First-principles data

Cu (copper) [Fm3̄m], close-packed A-step edge (square microfacet) on the (111) face, unreconstructed, one layer high, from the vicinal (112) surface with terraces 5.8 Å wide by LDA on rescaled PBEsol geometries (remark: such dipoles came out smaller than the few measured ones) -> step dipole moment per period (positive if it lowers the work function) 0.114 D
polar orthorhombic (space group No. 29) Hf₀.₅Zr₀.₅O₂ co-substituted with La (3.12% of cation sites) and Al (3.12% of cation sites) plus compensating O-site vacancies (1.56% of O sites), stress-free, one quasi-random Hf15Zr15LaAlO63 cell, uniform polarization reversal with oxygen crossing the cation planes, through Pbcm by r²SCAN+rVV10 (remark: not checked against measurements) -> switching barrier 140.6 meV per formula unit, energy of the reversed state relative to the start, with the dopants left in place 4.4 meV per formula unit, spontaneous polarization (half the charge switched along c) 67.6 μC/cm²